DFT results

Pt2O3 (space group Cccm) / DFT (r2SCAN) / highest magnetic moment on any atom 0.33 μ_B / magnetisation μ0M 0.03 T / absolute spin polarisation at the Fermi level 12 % / magnetic energy difference ΔE = E_other − EFM (lowest-energy other order) -20 meV per magnetic atom